Relaxed structures from a DFT study of interstitial V at the perfect screw dislocation in Si (Fd-3m)

They can include metastable forms and reference structures, such as a clean host or a free molecule. Learned potentials proposed many of the starting structures, and made any amorphous part.

The host after the guest has left (Si576), relaxed in r2SCAN:
576
Lattice="20.3435 -18.8596 1.9249 19.8426 18.8596 -1.9245 0 0 15.3992" pbc="T T T"
Si 28.853 9.884 -0.86
Si 26.611 6.757 -0.655
Si 13.282 8.963 -0.694
Si 26.629 9.103 -0.675
Si 13.279 6.607 -0.623
Si 15.502 9.769 -0.561
Si 15.501 12.129 -0.55
Si 24.409 13.012 -0.555
Si 24.406 5.936 -0.473
Si 19.971 9.032 -0.481
Si 22.19 9.842 -0.509
Si 22.188 12.2 -0.476
Si 17.721 12.928 -0.46
Si 17.762 5.864 -0.449
Si 19.977 6.676 -0.425
Si 17.704 15.284 -0.353
Si 17.791 3.512 -0.302
Si 24.373 3.582 -0.306
Si 19.916 16.1 -0.316
Si 22.187 2.76 -0.244
Si 19.86 18.454 -0.09
Si 26.666 -0.357 0.037
Si 15.738 0.357 -0.019
Si 22.279 0.407 -0.039
Si 39.056 0.383 -0.032
Si 13.573 -0.458 0.056
Si 5.604 0.44 0.072
Si 28.787 0.563 0.289
Si 32.231 2.705 0.324
Si 5.499 2.785 0.344
Si 34.476 3.474 0.255
Si 24.643 -3.506 0.406
Si 13.505 -2.816 0.368
Si 26.863 -2.689 0.547
Si 7.727 3.508 0.601
Si 11.301 -6.017 0.739
Si 11.319 -3.7 0.656
Si 7.712 5.883 0.699
Si 29.142 -6.67 0.836
Si 9.926 6.651 1.049
Si 29.97 6.758 1.002
Si 9.924 9.015 0.968
Si 29.998 9.096 1.01
Si 9.036 -6.635 1.097
Si 31.356 -5.895 1.171
Si 12.159 9.759 1.185
Si 31.343 -3.516 1.255
Si 27.729 6.037 1.256
Si 25.529 9.866 1.295
Si 25.536 12.228 1.332
Si 6.767 -2.664 1.387
Si 12.209 2.673 1.353
Si 27.679 3.719 1.367
Si 14.408 5.839 1.35
Si 16.631 6.635 1.446
Si 16.626 8.99 1.381
Si 23.306 9.07 1.41
Si 18.844 9.799 1.438
Si 14.381 12.904 1.358
Si 4.548 -3.485 1.5
Si 33.572 -2.779 1.475
Si 14.428 3.481 1.501
Si 21.093 5.899 1.516
Si 23.307 6.713 1.461
Si 18.84 12.154 1.462
Si 21.056 12.964 1.466
Si 10.291 -0.551 1.608
Si 25.518 2.8 1.606
Si 21.034 15.318 1.584
Si 33.46 -0.423 1.722
Si 18.901 2.727 1.669
Si 21.103 3.543 1.669
Si 35.695 0.359 1.849
Si 23.333 -0.387 1.942
Si 12.409 0.35 1.89
Si 2.206 0.414 1.879
Si 18.987 0.376 1.924
Si 25.495 0.436 1.876
Si 16.782 -0.44 1.967
Si 6.685 -0.338 2.02
Si 19.116 -16.125 2.104
Si 35.617 2.705 2.149
Si 21.343 -15.31 2.159
Si 21.276 -3.547 2.218
Si 16.831 -2.793 2.194
Si 21.342 -12.957 2.317
Si 19.085 -6.709 2.341
Si 14.62 -3.596 2.298
Si 23.486 -2.729 2.267
Si 4.364 3.574 2.259
Si 14.644 -13.03 2.449
Si 16.87 -12.229 2.355
Si 23.562 -12.153 2.399
Si 16.867 -9.87 2.42
Si 23.561 -9.795 2.437
Si 19.09 -9.066 2.377
Si 14.631 -5.95 2.427
Si 21.303 -5.901 2.352
Si 25.788 -6.631 2.515
Si 10.155 -2.771 2.525
Si 31.141 3.484 2.548
Si 12.407 -9.092 2.642
Si 25.781 -8.986 2.576
Si 12.416 -6.744 2.646
Si 28.038 -3.495 2.585
Si 8.823 2.867 2.647
Si 28.025 -5.864 2.701
Si 28.802 0.567 2.822
Si 31.145 5.847 2.782
Si 8.716 0.563 2.93
Si 11.059 5.846 3.043
Si 28.881 9.85 2.99
Si 32.506 -6.748 3.092
Si 7.924 -5.843 3.087
Si 28.904 2.87 3.148
Si 7.943 -3.48 3.179
Si 30.248 -2.768 3.211
Si 11.066 3.48 3.184
Si 13.282 6.63 3.232
Si 26.647 6.733 3.239
Si 13.275 8.992 3.16
Si 26.65 9.089 3.201
Si 15.505 9.763 3.285
Si 22.183 9.839 3.343
Si 15.505 12.113 3.292
Si 24.402 13.004 3.29
Si 34.72 -3.6 3.378
Si 17.751 5.863 3.401
Si 24.429 5.935 3.385
Si 19.969 6.673 3.425
Si 19.964 9.029 3.369
Si 22.182 12.196 3.374
Si 17.72 12.929 3.39
Si 36.933 -2.794 3.507
Si 3.4 -2.72 3.476
Si 15.56 2.691 3.489
Si 24.445 3.58 3.536
Si 17.706 15.284 3.497
Si 19.916 16.1 3.537
Si 22.239 2.763 3.611
Si 17.773 3.506 3.552
Si 36.898 -0.44 3.71
Si 26.773 -0.34 3.738
Si 3.252 -0.379 3.797
Si 15.607 0.348 3.841
Si 32.503 0.353 3.803
Si 39.102 0.379 3.785
Si 19.854 18.45 3.782
Si 13.382 -0.467 3.939
Si 20.104 -0.41 3.877
Si 5.416 0.434 3.887
Si 22.294 0.411 3.859
Si 22.497 -16.094 4.052
Si 18.006 -15.349 4.073
Si 17.951 -3.578 4.134
Si 20.162 -2.762 4.115
Si 30.387 -0.548 4.132
Si 13.491 -2.811 4.217
Si 5.484 2.794 4.184
Si 34.523 3.479 4.171
Si 17.998 -12.995 4.257
Si 24.687 -12.933 4.325
Si 20.22 -12.187 4.252
Si 20.215 -9.829 4.303
Si 22.439 -9.022 4.347
Si 15.752 -6.736 4.339
Si 22.436 -6.663 4.301
Si 17.971 -5.933 4.261
Si 24.637 -3.491 4.251
Si 13.531 -12.252 4.441
Si 15.752 -9.094 4.367
Si 24.659 -5.853 4.397
Si 26.858 -2.669 4.368
Si 32.306 2.668 4.406
Si 26.91 -12.152 4.501
Si 13.533 -9.898 4.515
Si 26.909 -9.797 4.516
Si 11.259 -3.531 4.47
Si 7.665 3.684 4.482
Si 11.264 -5.905 4.576
Si 7.67 6.002 4.564
Si 29.146 -6.688 4.689
Si 29.138 -9.047 4.763
Si 30.035 6.615 4.81
Si 9.927 9.021 4.82
Si 30.025 8.991 4.834
Si 9.921 6.663 4.894
Si 9.044 -6.65 4.954
Si 31.399 -6.026 5.005
Si 31.417 -3.707 5.069
Si 27.806 5.881 5.105
Si 12.156 9.768 5.063
Si 25.523 9.878 5.139
Si 6.771 -2.693 5.217
Si 12.212 2.642 5.232
Si 27.85 3.508 5.227
Si 14.404 5.827 5.198
Si 16.621 8.993 5.236
Si 25.525 12.231 5.183
Si 14.397 12.863 5.214
Si 4.549 -3.499 5.342
Si 33.621 -2.856 5.314
Si 16.626 6.635 5.299
Si 23.309 6.709 5.308
Si 23.306 9.066 5.258
Si 18.842 9.8 5.289
Si 18.84 12.157 5.313
Si 21.058 12.97 5.317
Si 25.608 2.783 5.448
Si 14.428 3.464 5.356
Si 21.093 5.901 5.362
Si 21.04 15.326 5.435
Si 8.695 0.53 5.45
Si 18.907 2.729 5.51
Si 21.119 3.546 5.508
Si 33.721 -0.51 5.578
Si 6.574 -0.369 5.731
Si 35.872 0.339 5.692
Si 18.97 0.377 5.748
Si 25.703 0.436 5.695
Si 16.78 -0.443 5.769
Si 23.473 -0.377 5.785
Si 2.214 0.412 5.778
Si 19.192 -16.128 5.939
Si 12.302 0.317 5.884
Si 21.397 -15.314 5.998
Si 16.824 -2.794 6.035
Si 35.774 2.69 5.958
Si 14.614 -3.605 6.144
Si 21.291 -3.536 6.072
Si 23.507 -2.72 6.125
Si 4.379 3.574 6.113
Si 21.354 -12.96 6.163
Si 16.879 -12.221 6.216
Si 23.572 -12.155 6.247
Si 19.096 -9.058 6.232
Si 19.091 -6.701 6.195
Si 21.312 -5.892 6.204
Si 14.658 -13.027 6.324
Si 16.874 -9.864 6.277
Si 23.565 -9.799 6.285
Si 14.629 -5.96 6.27
Si 25.792 -9.016 6.419
Si 12.406 -6.744 6.45
Si 25.787 -6.654 6.358
Si 28.017 -3.5 6.407
Si 8.823 2.753 6.355
Si 12.405 -9.103 6.468
Si 28.013 -5.868 6.543
Si 10.163 -2.888 6.516
Si 31.204 3.43 6.63
Si 30.389 -0.567 6.666
Si 31.157 5.806 6.694
Si 10.267 -0.581 6.785
Si 28.901 9.775 6.822
Si 7.915 -5.864 6.942
Si 30.271 -2.88 6.913
Si 11.04 5.842 6.887
Si 32.503 -6.739 6.991
Si 11.028 3.474 7.007
Si 26.658 6.718 7.027
Si 13.28 8.96 7.009
Si 26.654 9.067 7.014
Si 7.915 -3.496 7.056
Si 13.276 6.605 7.078
Si 15.501 9.761 7.148
Si 24.404 13.014 7.145
Si 34.746 -3.661 7.221
Si 28.962 2.768 7.198
Si 24.442 5.92 7.219
Si 19.966 9.035 7.219
Si 22.185 9.845 7.19
Si 15.505 12.116 7.166
Si 22.183 12.204 7.224
Si 17.723 12.921 7.246
Si 3.414 -2.719 7.323
Si 15.575 2.697 7.342
Si 17.757 5.869 7.251
Si 19.973 6.679 7.273
Si 36.94 -2.811 7.367
Si 22.257 2.761 7.444
Si 17.782 3.515 7.396
Si 24.48 3.565 7.368
Si 17.709 15.274 7.357
Si 19.917 16.097 7.392
Si 32.512 0.222 7.457
Si 36.917 -0.462 7.607
Si 19.867 18.449 7.621
Si 3.379 -0.375 7.662
Si 20.086 -0.41 7.701
Si 26.691 -0.37 7.739
Si 15.733 0.355 7.681
Si 22.295 0.407 7.66
Si 39.099 0.372 7.658
Si 13.569 -0.463 7.756
Si 5.601 0.445 7.774
Si 22.519 -16.093 7.911
Si 18.114 -15.339 7.9
Si 34.717 3.46 7.933
Si 17.943 -3.573 7.981
Si 20.155 -2.76 7.96
Si 28.812 0.539 8.039
Si 5.491 2.788 8.043
Si 18.018 -12.99 8.108
Si 20.234 -12.181 8.1
Si 17.964 -5.93 8.111
Si 24.649 -3.506 8.103
Si 13.502 -2.822 8.068
Si 24.693 -12.931 8.183
Si 20.224 -9.827 8.153
Si 15.749 -9.094 8.222
Si 22.444 -9.022 8.196
Si 15.744 -6.736 8.192
Si 22.439 -6.666 8.151
Si 24.662 -5.865 8.244
Si 26.872 -2.698 8.242
Si 32.628 2.475 8.231
Si 13.528 -12.246 8.308
Si 7.721 3.508 8.301
Si 26.906 -12.131 8.399
Si 13.522 -9.881 8.37
Si 26.907 -9.781 8.394
Si 11.303 -6.031 8.436
Si 11.316 -3.711 8.354
Si 7.71 5.883 8.399
Si 29.141 -6.677 8.535
Si 29.141 -9.04 8.616
Si 30.03 6.579 8.729
Si 9.922 9.014 8.67
Si 30.031 8.97 8.712
Si 9.058 -6.712 8.786
Si 9.924 6.65 8.75
Si 31.357 -5.917 8.871
Si 12.158 9.755 8.89
Si 31.361 -3.546 8.952
Si 27.75 6.005 8.958
Si 25.537 9.852 8.975
Si 25.539 12.217 9.019
Si 33.634 -2.94 9.145
Si 6.76 -2.657 9.086
Si 12.202 2.672 9.053
Si 27.809 3.695 9.079
Si 14.405 5.839 9.051
Si 16.628 6.637 9.149
Si 23.315 6.706 9.142
Si 16.622 8.993 9.092
Si 23.31 9.063 9.097
Si 18.842 9.8 9.141
Si 14.384 12.888 9.085
Si 4.542 -3.483 9.203
Si 14.421 3.48 9.2
Si 21.097 5.897 9.204
Si 18.837 12.155 9.171
Si 21.053 12.965 9.17
Si 10.287 -0.553 9.306
Si 25.604 2.789 9.307
Si 21.116 3.54 9.338
Si 21.03 15.318 9.293
Si 33.579 -0.641 9.362
Si 18.908 2.726 9.351
Si 35.756 0.32 9.523
Si 23.345 -0.385 9.64
Si 12.405 0.349 9.588
Si 2.209 0.414 9.587
Si 18.986 0.375 9.617
Si 25.516 0.429 9.575
Si 16.78 -0.442 9.664
Si 6.678 -0.333 9.724
Si 19.237 -16.133 9.789
Si 35.854 2.682 9.792
Si 21.424 -15.306 9.851
Si 21.281 -3.545 9.917
Si 16.829 -2.796 9.893
Si 21.357 -12.953 10.015
Si 19.088 -6.708 10.042
Si 14.617 -3.602 9.998
Si 23.493 -2.728 9.965
Si 4.37 3.575 9.971
Si 16.881 -12.231 10.07
Si 23.572 -12.147 10.098
Si 16.874 -9.873 10.128
Si 23.567 -9.79 10.136
Si 19.096 -9.064 10.08
Si 14.626 -5.959 10.129
Si 21.306 -5.899 10.052
Si 14.66 -13.053 10.17
Si 25.79 -6.629 10.215
Si 10.153 -2.775 10.219
Si 12.403 -9.107 10.345
Si 25.786 -8.984 10.276
Si 12.409 -6.755 10.347
Si 28.038 -3.494 10.281
Si 28.026 -5.863 10.4
Si 8.816 2.867 10.35
Si 8.714 0.562 10.63
Si 28.797 0.594 10.565
Si 28.872 9.852 10.645
Si 32.578 2.478 10.693
Si 11.058 5.846 10.744
Si 31.094 5.876 10.721
Si 32.506 -6.754 10.8
Si 7.927 -5.859 10.755
Si 7.943 -3.492 10.86
Si 30.251 -2.771 10.894
Si 11.062 3.479 10.885
Si 13.281 6.63 10.935
Si 26.637 6.731 10.926
Si 13.274 8.992 10.866
Si 26.646 9.086 10.888
Si 15.503 9.768 11.002
Si 22.186 9.835 11.034
Si 15.499 12.123 11.022
Si 24.405 13 10.98
Si 34.723 -3.62 11.118
Si 28.758 2.881 11.057
Si 17.753 5.859 11.097
Si 24.42 5.932 11.072
Si 19.971 6.67 11.117
Si 19.967 9.026 11.065
Si 22.185 12.192 11.069
Si 17.716 12.932 11.1
Si 36.933 -2.805 11.219
Si 3.395 -2.718 11.181
Si 15.562 2.69 11.182
Si 17.777 3.503 11.238
Si 24.426 3.576 11.196
Si 17.696 15.288 11.215
Si 19.908 16.101 11.249
Si 32.561 0.216 11.292
Si 22.224 2.76 11.284
Si 36.898 -0.451 11.423
Si 3.247 -0.378 11.507
Si 26.77 -0.337 11.455
Si 15.606 0.348 11.538
Si 22.288 0.409 11.55
Si 39.099 0.373 11.497
Si 19.838 18.451 11.5
Si 13.38 -0.466 11.636
Si 20.1 -0.413 11.571
Si 5.41 0.439 11.593
Si 34.562 3.44 11.632
Si 30.87 3.681 11.66
Si 22.508 -16.096 11.774
Si 18.173 -15.349 11.75
Si 17.948 -3.582 11.832
Si 20.16 -2.765 11.812
Si 30.41 -0.546 11.79
Si 13.489 -2.81 11.915
Si 5.478 2.796 11.899
Si 18.025 -13 11.959
Si 24.69 -12.931 12.027
Si 20.238 -12.181 11.954
Si 20.224 -9.826 12.005
Si 22.445 -9.019 12.048
Si 15.747 -6.744 12.04
Si 22.438 -6.661 12.001
Si 17.966 -5.938 11.961
Si 24.638 -3.489 11.952
Si 15.741 -9.104 12.07
Si 24.661 -5.852 12.097
Si 26.859 -2.667 12.071
Si 13.493 -12.274 12.166
Si 26.911 -12.15 12.203
Si 13.516 -9.912 12.219
Si 26.91 -9.795 12.218
Si 11.257 -3.529 12.166
Si 7.662 3.685 12.19
Si 11.26 -5.902 12.269
Si 7.671 6.004 12.266
Si 29.144 -6.682 12.391
Si 29.138 -9.042 12.465
Si 9.928 9.026 12.52
Si 9.038 -6.651 12.623
Si 9.922 6.667 12.595
Si 29.933 6.83 12.567
Si 29.968 9.147 12.56
Si 31.396 -6.015 12.706
Si 31.402 -3.692 12.769
Si 27.748 5.925 12.83
Si 12.156 9.778 12.764
Si 25.518 9.883 12.828
Si 6.773 -2.694 12.903
Si 12.216 2.643 12.931
Si 14.408 5.825 12.898
Si 16.627 8.987 12.938
Si 25.524 12.235 12.876
Si 14.373 12.927 12.925
Si 4.553 -3.502 13.037
Si 33.579 -2.781 13.014
Si 27.605 3.545 12.987
Si 16.631 6.629 12.999
Si 23.299 6.71 12.998
Si 23.303 9.067 12.951
Si 18.848 9.797 12.988
Si 18.845 12.154 13.014
Si 21.064 12.966 13.015
Si 8.697 0.531 13.15
Si 14.435 3.463 13.054
Si 21.086 5.901 13.056
Si 21.045 15.323 13.135
Si 18.9 2.727 13.199
Si 25.435 2.784 13.176
Si 21.107 3.546 13.19
Si 33.651 -0.398 13.266
Si 6.577 -0.37 13.426
Si 35.833 0.347 13.389
Si 18.968 0.376 13.443
Si 25.668 0.442 13.397
Si 16.779 -0.442 13.466
Si 23.45 -0.384 13.484
Si 2.201 0.412 13.489
Si 12.304 0.318 13.583
Si 35.582 2.683 13.628
Si 19.195 -16.136 13.685
Si 21.398 -15.319 13.728
Si 16.825 -2.792 13.733
Si 14.614 -3.598 13.841
Si 21.284 -3.542 13.771
Si 23.499 -2.726 13.824
Si 4.366 3.573 13.831
Si 21.358 -12.963 13.869
Si 16.87 -12.242 13.91
Si 19.089 -9.067 13.929
Si 19.086 -6.709 13.894
Si 21.306 -5.898 13.904
Si 14.647 -13.07 13.999
Si 23.575 -12.156 13.951
Si 16.866 -9.879 13.972
Si 23.565 -9.8 13.987
Si 14.629 -5.951 13.967
Si 25.791 -9.016 14.121
Si 12.405 -6.726 14.147
Si 25.785 -6.653 14.059
Si 28.005 -3.497 14.111
Si 8.829 2.754 14.055
Si 30.853 3.725 14.122
Si 12.389 -9.08 14.166
Si 28.009 -5.865 14.245
Si 10.164 -2.885 14.213
Si 30.357 -0.553 14.315
Si 31.061 6.027 14.418
Si 10.269 -0.579 14.486
Si 7.91 -5.852 14.621
Si 30.25 -2.863 14.611
Si 11.043 5.843 14.586
Si 32.498 -6.724 14.692
Si 7.914 -3.49 14.741
Si 11.034 3.475 14.706
Si 34.693 -3.568 14.947
Si 28.783 2.831 14.891
Si 3.419 -2.723 15.02
Si 15.582 2.698 15.043
Si 36.912 -2.783 15.074
Si 32.39 0.369 15.151
Si 36.864 -0.432 15.322
Si 3.381 -0.379 15.361
Si 20.075 -0.413 15.401
Si 22.5 -16.095 15.642
Si 17.98 -15.351 15.594
Si 17.94 -3.574 15.679
Si 20.151 -2.763 15.659
Si 18.003 -13 15.803
Si 20.224 -12.191 15.798
Si 17.962 -5.93 15.809
Si 24.691 -12.931 15.888
Si 20.216 -9.834 15.851
Si 15.744 -9.091 15.913
Si 22.438 -9.026 15.895
Si 15.742 -6.733 15.887
Si 22.434 -6.669 15.851
Si 24.657 -5.865 15.944
Si 13.498 -12.24 15.987
Si 26.905 -12.13 16.101
Si 13.515 -9.873 16.054
Si 26.907 -9.779 16.095
Si 29.143 -9.034 16.316
